formula  symmetry  theory  result
MgBeTe<sub>2</sub>  P-4m2  r2SCAN+rVV10  m<sub>n</sub>* parallel to the (001) plane 0.56 m0; electron effective mass along c 0.49 m0
BaNbO(IO3)5  Cc  r²SCAN  m<sub>e</sub>* along [101] 2.2 m0; electron effective mass along b 6.8 m0